{"compound": "non-crystalline InGaZnO4 formed by cooling at 3 kelvin per picosecond", "system": "In atom (bonded to 5 O; 3.78 Å from the defect) at an O vacancy holding one H (charge -1; as H on metal; the missing O was bonded to 2 Ga and 1 Zn; nearest metals Zn at 1.4 Å, Ga at 1.4 Å, Ga at 2.0 Å, Zn at 3.4 Å and Zn at 3.7 Å)", "method": "LAK on r²SCAN geometries", "remark": "such values missed their lab check, which had only other elements; a learned potential made the glass; it may ionize in a larger cell; metals trap two of the electrons, and in HSE06 such forms are almost never as stable as charge +1", "¹¹⁵In NQCC (C_Q) [MHz]": -135}
{"compound": "Mo(110), with half a layer of O in threefold hollows (2×1)", "system": "surface O atom (bonded to 3 Mo, and to Hf of the adsorbate; 0.1 Å above the adsorbate-free surface's top heavy atom; one of 2 alike) beside intact adsorbed HfF4, coverage 0.89 per nm²", "method": "RPBE ΔSCF on r²SCAN+rVV10 geometries", "remark": "its lab check passed, but had no case like this", "O 1s core-level binding energy (CLBE, Fermi-level reference, aligned to one measured peak) [eV]": 530.65}